* Al at the Σ13 (320)[001] symmetric tilt grain boundary in fcc Cu, one solute atom per 0.69 nm²: r2SCAN (remark: not checked against measurements) surface segregation energy from a substitutional site in bulk Cu, solute at its most stable site on either fracture surface (negative if bound) -0.07 eV